Computed values

transition-state theory on ωB97M-V//r²SCAN+rVV10 predicts that HfI4 adsorbed on H-passivated Si(100)-2×1 with each dimer atom bonded to one H (1.18 nm² supercell, gas pressure 10 Pa) (remark: not checked against measurements) has a log10 of the equilibrium fractional coverage by the intact molecule, ignoring reactions (250 °C) of -8.6.

optB88-vdW//rev-vdW-DF2 gives the reaction Ni(tmeda)Cl2* → NiCl2* + tmeda* on Al/Ni-terminated NiAl(110) (tmeda: tetramethylethylenediamine) (remark: the same calculation in rev-vdW-DF2 missed its lab check; the path may rise further; only an estimate, as no saddle converged) an activation barrier from the adsorbed reactant of 0.47 eV and an energy of the transition state relative to the gas-phase reactant of -1.30 eV.

HSE06 on r²SCAN geometries predicts that an O atom (neighbours Zn at 1.95 Å (which has 4 O), In at 2.09 Å (5 O), In at 2.11 Å (5 O); 2.64 Å from the defect) at an O vacancy (charge +1; the missing O was bonded to 2 In and 1 Zn; nearest metals In at 1.9 Å, In at 2.0 Å, Zn at 2.1 Å, Zn at 3.4 Å and Zn at 3.4 Å) in amorphous InZnO_x (In/Zn = 1/1) (remark: a learned potential made the glass; it may ionize in a larger cell; this form is never the stable one in HSE06) has a net s spin on the atom (in its PAW sphere) of 0.006 electrons and a net p spin on the atom (in its PAW sphere) of 0.030 electrons.

r2SCAN meta-GGA predicts that an In atom (bonded to 5 O at 2.05 to 2.22 Å) in In2O3 in the amorphous phase (defect-free, melt-quenched sample 2) (remark: such values missed their lab check, which had only other elements; a learned potential made the glass) has a quadrupole coupling C_Q of ¹¹⁵In of 343 MHz and a field-gradient asymmetry η of 0.51.